BaCaBi (P4/nmm) by r2SCAN -> cell parameter a 5.065 Å, c-axis lattice parameter 9.219 Å, density 5.426 g/cc, average nearest-neighbor distance 3.479 Å, mean nearest-neighbour (NN) distance of calcium for a coordination number of 8 3.464 Å
BaZn3Al4 (P4/mmm) by r2SCAN -> cell parameter a 4.369 Å, c-axis lattice parameter 8.471 Å
IrO2 (P42/mnm), Sr substituting for Ir, 1 in 8 by PBEsol -> cell parameter a 4.561 Å, c-axis lattice parameter 3.201 Å, average nearest-neighbor distance at the 6-coordinate dopant site 2.260 Å, relative variation of the volume per atom 5.600 %
Ni2Al3 (I4/mmm) by r2SCAN -> cell parameter a 2.968 Å, c-axis lattice parameter 14.14 Å, density 5.285 g/cc, average nearest-neighbor distance 2.458 Å, mean nearest-neighbour (NN) distance of nickel for a coordination number of 8 2.493 Å; vs experiment: Ni2Al3 (P-3m1): density 4.9 g/cm³